Formula, Symmetry, Case, Method, Remark, Result
GeSi11C2, R3m, "P substituting for C (site 1 of 2), 1 in 6", DFT (PBEsol), -, substitutional energy -2.2 eV
intermetallic Ni5Cu7, P3m1, "Pd_Cu defect (site 1 of 7), with 14.3% palladium", BEEF-vdW, doubtful, cell spin magnetic moment 2.541 Bohr magnetons